DFT-PBEsol gives a $\mathrm{P_{Se}}$ center in HgCd$_{2}$SeTe$_{2}$ (Cmc2$_{1}$, No. 36) (1 in every 6 substituted) (remark: doubtful: it relaxed to a cell whose proportions differ from the given one's by over 8%) a substitution energy of 1.37 eV. DFT-HSE06 predicts that a $\mathrm{Ni_{Co}}$ center in Sn$_{2}$Co (I4/mcm, No. 140) (1 in every 8 substituted) has a substitution energy of -0.87 eV. DFT-PBEsol predicts that a $\mathrm{Ge_{As}}$ center in ordered BaAgAs$_{0.5}$Sb$_{0.5}$ (P$\bar{6}$m2, No. 187) (1 in every 4 substituted) has a substitution energy of 1.12 eV. DFT-PBEsol gives a $\mathrm{Sr_{Nb}}$ center in A15 SnNb$_{3}$ (1 in every 24 substituted) a substitution energy of 2.84 eV. DFT-PBEsol gives Br substituting for Te (next to 3 K, 1 Sc and 2 Y) in K2YScTe4 (P2/m) (1 in 16) a substitution energy of -0.46 eV. DFT-PBEsol gives a $\mathrm{In_{Zn}}$ center in ZnKSb (P$\bar{6}$m2, No. 187) (1 in every 8 substituted) a substitution energy of 0.70 eV. DFT-HSE06 predicts that Cd substituting for Ag in AgInTe2 (I-42d) (1 in 8) (remark: doubtful: it includes the strain energy of another functional's geometry) has a substitution energy of 0.53 eV. DFT-r2SCAN gives a $\mathrm{Gd_{Sr}}$ center in CuSr$_{2}$O$_{3}$ (Immm, No. 71) (1 in every 10 substituted) (remark: doubtful: it includes the strain energy of another functional's geometry) a substitution energy of -1.80 eV. MACE-MPA-0 (machine-learned potential) predicts that a $\mathrm{C_{N}}$ center (site 3 of 4) in In$_{6}$N$_{4}$PAs (P3m1, No. 156) (1 in every 12 substituted) has a substitution energy of 1.68 eV. DFT-HSE06 predicts that a $\mathrm{Au_{Ag}}$ center in AgSrSi (I$\bar{4}$m2, No. 119) (1 in every 10 substituted) has a substitution energy of -0.88 eV. DFT-PBEsol gives a $\mathrm{N_{O}}$ center in SrHOBr (C2/m, No. 12) (1 in every 8 substituted) a substitution energy of 5.33 eV. SevenNet-l3i5 (machine-learned potential) gives a $\mathrm{Sn_{Al}}$ center (site 2 of 2) in ordered In$_{0.6}$Al$_{0.4}$Sb (R3m, No. 160) (1 in every 8 substituted) a substitution energy of 0.54 eV. DFT-r2SCAN gives a $\mathrm{Pt_{Ir}}$ center in IrLa$_{3}$O$_{7}$ (Cmcm, No. 63) (1 in every 4 substituted) a substitution energy of 0.63 eV. DFT-r2SCAN predicts that a $\mathrm{Si_{Al}}$ center (site 2 of 2) in Al$_{4}$Zr$_{8}$CN$_{3}$ (P$\bar{3}$m1, No. 164) (1 in every 12 substituted) has a substitution energy of -0.11 eV. DFT (LDA) predicts that a $\mathrm{P_{S}}$ center (site 3 of 4) in VMoW$_{2}$S$_{8}$ (Imm2, No. 44) (1 in every 16 substituted) (remark: doubtful: it includes the strain energy of another functional's geometry) has a substitution energy of 1.97 eV. DFT-HSE06 predicts that a $\mathrm{Si_{Sb}}$ center (next to 4 Ga) in ordered Ga$_{0.6}$Al$_{0.4}$P$_{0.6}$Sb$_{0.4}$ (R3m, No. 160) (1 in every 8 substituted) (remark: doubtful: it includes the strain energy of another functional's geometry) has a substitution energy of 0.57 eV.